Computed values

compound & symmetry & case & theory & calculated VBM–CBM gap [eV] \\
\hline
HgZn3S2Se2 & Amm2 & -1% biaxial strain in the (010) plane & PBE0@PBE & 2.6 \\